Computed values

DFT-r2SCAN gives a neutral phosphorus vacancy (VP) (site 4 of 4) in ordered NbAs0.125P0.875 (space group P1, triclinic) (32-atom host supercell) a computed ε(lowest unoccupied) − ε(highest occupied) of 0.000 eV.
DFT-PBEsol gives a neutral native niobium interstitial (Nb_i) in Sr3Nb2O7 (space group I4/mmm, tetragonal) (24-atom host supercell) a N(E) within ~0.4 eV of E_F of 0.472 states/eV per atom.
DFT (LDA) predicts that L12 VRh3 has a N(E) within ~0.4 eV of E_F of 0.727 states/eV per atom.
DFT-r2SCAN gives a substitutional silver impurity at the iron site (AgFe) in Ti2MnFePt2Al2 (space group P-4m2, tetragonal) (1 of 4 replaced) (remark: doubtful: the run may have ended in a false, metastable or unconverged electronic or spin state) a ΔE_sub of 1.39 eV.
vdW-DF3-opt2 gives ordered GeSe0.5Te0.5 (space group R3m, rhombohedral) (remark: doubtful: it includes the strain energy of another functional's geometry) an E_form of -0.18 eV atom⁻¹.
DFT (LDA) predicts that hexagonal C40 titanium disilicide has a N(E) within ~0.4 eV of E_F of 0.434 states/eV per atom.
DFT-PBEsol predicts that a substitutional vanadium impurity at the titanium site in macedonite (PTO) (1 of 8 replaced) has a total spin moment m_s of the cell of 1 μB and a highest spin magnetic moment among all atomic sites of 0.630 μB.
HSE12s predicts that a substitutional nitrogen impurity at the sulfur site (NS) (site 2 of 3) in a sheet of HfPt2S3Se3 (1 of 9 replaced) (remark: doubtful) has an ionization potential of 6.11 eV.
HSE12s predicts that the (010) surface of ordered Mg0.5Hg0.5S (space group Pna2_1, orthorhombic) (12.2 Å slab) has a computed E_gap of 2.83 eV.
DFT-r2SCAN predicts that CoCu3 (space group P-6m2) has a lowest Γ-point phonon frequency excluding acoustic modes (imaginary reported as negative) of 76.39 cm^-1.
vdW-DF-cx predicts that the (100) surface of YIr3 (space group C2/m, monoclinic) (4.3 Å slab) has a N(E) within ~0.2 eV of E_F of 1.139 states/eV per atom.
r2SCAN+SOC gives the (110) surface of Ce2Si7 (space group Cmmm, orthorhombic) (22.8 Å slab) a N(E) within ~0.2 eV of E_F of 0.827 states/eV per atom.
HSE12s gives MgAg2Sn (space group P4/mmm, tetragonal) a N(E) within ~0.4 eV of E_F of 0.254 states/eV per atom.
DFT-r2SCAN gives the (010) surface of Sr2IrGa2 (space group C2/m, monoclinic) (8.7 Å slab) a γ_surf of 0.85 J/m2.
DFT-PBEsol gives the (001) surface of Mg5TiIr6 (space group Immm, orthorhombic) (13.0 Å slab) a γ_surf of 1.83 J/m2.
DFT-PBEsol gives Ti4AuN3 (space group P63/mmc) a B_0 of 235 GPa.
PET-OMat-S (machine-learned potential) gives TaMoSi (space group P-62m) (remark: without LO-TO splitting) a highest Γ-point phonon frequency of 449 cm^-1.
DFT-r2SCAN predicts that a substitutional tin impurity at the indium site (SnIn) in Bi3InSe6 (space group Cmc2_1, orthorhombic) (1 of 4 replaced) has a cell length a of 11.56 angstrom, a lattice constant b of 14.45 angstrom, a cell length c of 7.027 angstrom, an average bond length at the dopant site (4 nearest neighbors) of 2.568 angstrom and a change in average atomic volume of 0.990 %.
DFT-r2SCAN predicts that the (11-20) surface of LiCrSe2 (space group R-3m, rhombohedral) (7.3 Å slab) has an average nearest-neighbour interatomic distance of 2.477 angstrom, a geometric slab thickness excluding atomic radii of 5.739 angstrom and a shortest interatomic distance of 2.413 angstrom.
DFT-PBEsol gives the (110) surface of Ti3InAl2 (space group P4/mmm, tetragonal) (4.0 Å slab) a WF of 4.06 eV.
DFT-PBEsol predicts that a substitutional gold impurity at the zinc site (AuZn) in Y2Pd4ZnSi3 (space group P-4m2, tetragonal) (1 of 4 replaced) has a ΔE_sub of 0.74 eV.
DFT-r2SCAN predicts that ordered Mo0.5W0.5Ir2Al (space group P4/mmm, tetragonal) has a N(E) within ~0.4 eV of E_F of 0.312 states/eV per atom.
DFT-PBEsol predicts that a neutral titanium vacancy (VTi) in Ti6NO (space group R-3, rhombohedral) (32-atom host supercell) has a N(E) within ~0.4 eV of E_F of 0.826 states/eV per atom.
PET-MAD-S 1.6 (machine-learned potential) gives the (100) surface of Mo3Al8 (space group C2/m, monoclinic) (9.0 Å slab) a γ_surf of 2.42 J/m2.